HfO$_2$($\bar{1}$11) (monoclinic, initially bare) after O → S substitution at 0.8 nm⁻², cell area 1.31 nm²; rev-vdW-DF2//r²SCAN+rVV10; change in vacuum level on surface modification, aligned to the potential in the slab interior: 0.23 eV
β-Si$_3$N$_4$(10$\bar{1}$0) slab, initially clean, following replacement of nitrogen by chlorine (4.5 N nm⁻², 3 Cl for each), cell area 1.32 nm²; rev-vdW-DF2//r²SCAN+rVV10 (remark: a rebuilt layer, which a real surface needn't reach); change in vacuum level on surface modification, aligned to the potential in the slab interior: 0.07 eV
rearranged, otherwise clean β-Ga$_2$O$_3$(010) slab with HCl adsorbed at an areal density of 15.3 nm⁻², cell area 1.37 nm²; r²SCAN+rVV10 (remark: a rebuilt layer, which a real surface needn't reach); change in vacuum level on surface modification, aligned to the potential in the slab interior: -0.42 eV
initially bare (10$\bar{1}$0)-oriented AlN after a surface uptake of 1.1 × 10¹⁴ HF/cm², cell area 0.93 nm²; HSE06//r²SCAN+rVV10; change in vacuum level on surface modification, aligned to the potential in the slab interior: 0.49 eV